Calculated properties

Compound  Space group  Case  Functional  Remark  Result
ordered Mg0.4Hg0.2Zn0.4Se  I-4m2  -  DFT (r2SCAN)  -  energy of formation -0.96 eV per atom
perovskite TiYO3  -  (201) face  DFT (r2SCAN)  may be polar  surface energy 1.53 J/m²
AgHg8Zn7O16  P-1  (111) surface  DFT (r2SCAN)  -  surface energy 0.39 J/m²
Ni3SrB  Imma  -  DFT (r2SCAN)  -  net moment 0.00 μB per atom
Ni2AsTe2  P63/mmc  -  r²SCAN+rVV10  -  net moment 0.00 μB per atom
ZrSc2N2  Immm  neutral nitrogen vacancy defect, under nitrogen-rich conditions  DFT (r2SCAN)  -  defect formation energy 4.70 eV
NaSbO2  C2/c  -  hybrid DFT (HSE06)  -  theoretical least direct gap 2.38 eV; theoretical band gap with spin-orbit coupling 2.33 eV
AuBi2  I4/mmm  -  r²SCAN+rVV10  -  density 13.13 g/cm³; energy above competing phases 169 meV/atom; cohesive energy 2.77 eV/atom; states at Fermi level 0.55 per eV per atom